Computed values

a single Cu interstitial in borosilicate glass containing four B per 15 Si atoms (total cell charge +1, mean over cells of the lowest-energy site) was studied in DFT (r2SCAN) (remark: the glass is a bond-switching model), where its QTAIM charge of Cu equals 0.74 e and its total magnetic moment equals 0 Bohr magnetons.

Within RPBE, a Si dangling bond (backed by three Si, a centre of the Pb family) near the interface of SiO2 on Si0.75Ge0.25(110) strained to Si (0.9 Å into the Si0.75Ge0.25 from interface 1, total charge 0, reaction: Si• + H2 → Si-H + H) (remark: one path at one site in one model; the released atom ends up bonded, not free; the reactants have a lower arrangement; the same calculation in HSE06 missed its lab check) is found to have a forward reaction barrier of 0.72 eV.

An O atom (bonded to 3 Ga; 3.29 Å from the defect) at an O vacancy (charge 0; the missing O was bonded to 3 Ga; nearest metals Ga at 1.6 Å, Ga at 1.6 Å, Ga at 2.3 Å, Ga at 3.3 Å and Ga at 3.7 Å) in amorphous Ga-Zn oxide (Ga:Zn = 5:1) was studied in DFT (r2SCAN) (remark: such values missed their lab check; a learned potential made the glass), where its C_Q(¹⁷O) equals 6.32 MHz and its EFG asymmetry parameter η equals 0.28.

Within PBE0-D3(BJ)//ωB97X-D3(BJ), the gas-phase dissociative electron attachment e⁻ + WCp2 → WCp + Cp⁻ (remark: not checked against measurements; a ground state's spin is unsure; a structure keeps a stray imaginary mode) is found to have a thermodynamic energy threshold E_thr at 0 K of 4.10 eV.